Calculations on a neutral C vacancy in Nb3CN2 (R32) (24-atom cell, from the pure elements) with DFT-LDA yield a formation enthalpy of 1.87 eV.